DFT results

## ordered W0.5Mo0.5O3, two-dimensional (2D) nanosheet
revTPSS results
remark: doubtful
electron affinity: 6.80 eV

## AgBiCl4, sheet, on the lattice of NaBiCl4
HSE06@PBE results
electron affinity: 4.34 eV

## hafnium platinum sulfide (HfPtS4) [P2/m, no. 10], +1.6% (001) biaxial strain
GW (G₀W₀@LDA) results
calculated energy gap: 1.36 eV

## NiCu2Ti [F-43m]
SevenNet-0 (machine-learned potential) results
enthalpy of formation: -0.21 eV atom⁻¹

## GeBiSb3Te7 [P3m1, no. 156]
rev-vdW-DF2 results
average volume per atom: 32.1 Å^3/atom

## Ga2InPAs2 [P3m1, no. 156]
DFT-PBE results
shear modulus (VRH average): 35.03 GPa
Young's modulus (Voigt–Reuss–Hill average): 87.70 GPa
C11: 108.5 GPa
C12: 34.97 GPa
C13: 29.28 GPa
C33: 126.4 GPa

## Mg-Tl-Cd compound Mg2TlCd [F-43m, no. 216]
MS2 results
average volume per atom: 22.9 Å^3/atom

## lanthanum tantalum niobium oxide (La2TaNbO8) [C2, no. 5]
DFT-r2SCAN results
density: 6.791 g/cm3
nearest-neighbor distance averaged over all atoms: 1.981 Å
lattice parameter along the a axis: 7.292 Å
lattice constant b: 11.49 Å
unit-cell parameter c: 5.179 Å
angle β between the conventional lattice vectors a and c: 130.0 °